Calculated properties

CCSD(T)//ωB97X-D3(BJ) predicts that the protolysis AlH(CH$_{3}$)$_{2}$ + CH$_{3}$CH(CH$_{3}$)OH → AlH(CH$_{3}$CH(CH$_{3}$)O)(CH$_{3}$) + CH$_{4}$ (gas phase) (remark: the same calculation in ωB97M-V missed its lab check on activation energies) has an enthalpy barrier at 298 K with respect to the free reactants on the singlet potential energy surface of -22.7 kJ mol⁻¹.